Simulation summary

BaCd2O3 (Immm, no. 71) / r2SCAN+D3(BJ)-ATM (remark: doubtful) / average ε∞ 4.836 / directionally averaged long-wavelength refractive index 2.199
CsCd2GaSe4 (I-42m) / r2SCAN (remark: doubtful) / average ε∞ 6.954 / directionally averaged long-wavelength refractive index 2.637
CaGa2S4 (Cccm) / PBEsol / average ε∞ 6.018 / directionally averaged long-wavelength refractive index 2.453
ZnSc2SeS3 (Cm, no. 8) / r2SCAN+D3(BJ)-ATM / average ε∞ 5.144 / directionally averaged long-wavelength refractive index 2.268
InAsSSe3 (P1, no. 1) / PBEsol (remark: doubtful) / average ε∞ 9.433 / directionally averaged long-wavelength refractive index 3.071
ordered Ga0.5Al0.25In0.25P (Cm, no. 8) / r2SCAN (remark: doubtful) / average ε∞ 10.74 / directionally averaged long-wavelength refractive index 3.277
silicon(IV) oxide (Ibam, no. 72) / r2SCAN+D3(BJ)-ATM / average ε∞ 2.372 / directionally averaged long-wavelength refractive index 1.540 [observed: SiO2 (amorphous): electronic permittivity 2.15 (high-frequency dielectric constant); SiO2 (quartz, P3121): refractive index 1.5418 (at 656.3 nm, 293 K)]
Sr2GeO4 (Ama2), -3% biaxial strain in the (010) plane / r2SCAN+D3(BJ) / average ε∞ 3.180 / directionally averaged long-wavelength refractive index 1.783
sinoite (disilicon dinitride oxide) / r2SCAN / average ε∞ 3.194 / directionally averaged long-wavelength refractive index 1.787 [observed: refractive index 1.74 (sinoite, at 589 nm, least principal value)]
Ba2SrV2O8 (R-3m, no. 166) / r2SCAN+D3(BJ) / average ε∞ 3.653 / directionally averaged long-wavelength refractive index 1.911 / ne − no 0.027
LiSc2BiO6 (R3, no. 146) / PBEsol / average ε∞ 5.112 / directionally averaged long-wavelength refractive index 2.261 / ne − no -0.078
ordered SrLuCuSe0.5S2.5 (Cm, no. 8) / PBEsol (remark: doubtful) / average ε∞ 7.252 / directionally averaged long-wavelength refractive index 2.693
Mg3ZnSe4 (Amm2), +1% biaxial strain in the (010) plane / r2SCAN+D4 / average ε∞ 4.516 / directionally averaged long-wavelength refractive index 2.125
Mg2CdZnSeS3 (Cm) / PBEsol / average ε∞ 5.306 / directionally averaged long-wavelength refractive index 2.304
Y2ScAlO6 (C2/m) / PBEsol / average ε∞ 4.548 / directionally averaged long-wavelength refractive index 2.132
LuCuOTe (P4/nmm, no. 129) / r2SCAN (remark: doubtful: two programs disagree under PBEsol) / average ε∞ 8.264 / directionally averaged long-wavelength refractive index 2.875 / ne − no -0.189
InGaAs2O8 (C2) / r2SCAN+D3(BJ)-ATM / average ε∞ 2.942 / directionally averaged long-wavelength refractive index 1.715
BaLuO6Br (P312, no. 149) / PBEsol (remark: doubtful) / average ε∞ 4.100 / directionally averaged long-wavelength refractive index 2.025
Sr3La2O6 (I4/mmm) / r2SCAN+D3(BJ)-ATM / average ε∞ 3.771 / directionally averaged long-wavelength refractive index 1.942 / ne − no 0.010
KPt2Se3 (R-3m) / PBEsol (remark: doubtful) / average ε∞ 10.29 / directionally averaged long-wavelength refractive index 3.208
Cs6Ag3AuI2 (I4mm, no. 107) / PBEsol (remark: doubtful) / average ε∞ 5.981 / directionally averaged long-wavelength refractive index 2.446
ordered Sn0.75Ge0.25C (Amm2, no. 38) / r2SCAN / average ε∞ 8.586 / directionally averaged long-wavelength refractive index 2.930
Cd2Sn3O8 (C2/m, no. 12), pressurized to 1.5 GPa / r2SCAN+D3(BJ) / average ε∞ 3.961 / directionally averaged long-wavelength refractive index 1.990
YCuSnSe2S (Cc, no. 9), +2.4% equibiaxial strain in (100) / PBEsol (remark: doubtful) / average ε∞ 11.12 / directionally averaged long-wavelength refractive index 3.334
ordered In0.25Ga0.5Al0.25As (R3m, no. 160), in the unit cell of InGa2AlP4 / r2SCAN (remark: doubtful) / average ε∞ 9.843 / directionally averaged long-wavelength refractive index 3.137
CaAl2Se4 (Cccm, no. 66) / PBEsol / average ε∞ 6.295 / directionally averaged long-wavelength refractive index 2.509
ordered Cs0.25Rb0.75PbBr3 (Pm, no. 6) / PBEsol / average ε∞ 4.128 / directionally averaged long-wavelength refractive index 2.032
zincblende boron monoarsenide, pressurized to 6 GPa / PBEsol / average ε∞ 9.722 / directionally averaged long-wavelength refractive index 3.118 / ne − no 0.000 [observed: BAs (zincblende, F-43m) at ambient pressure: refractive index 3.04 (at 908 nm)]
ordered Cs1.5Rb0.5PdH4 (P-4, no. 81) / PBEsol / average ε∞ 3.022 / directionally averaged long-wavelength refractive index 1.738 / ne − no 0.022
MgGa2HfO6 (R3, no. 146), [11-20] axis strained by +2.4%, remaining dimensions unchanged / r2SCAN+D3(BJ)-ATM / average ε∞ 3.977 / directionally averaged long-wavelength refractive index 1.994
MgCd2Zn3Te6 (P3m1, no. 156) / PBEsol (remark: doubtful) / average ε∞ 8.461 / directionally averaged long-wavelength refractive index 2.909
LaSeO3F (P-1, no. 2), ε_[001] = -3%, uniaxial / r2SCAN+D4 / average ε∞ 2.885 / directionally averaged long-wavelength refractive index 1.699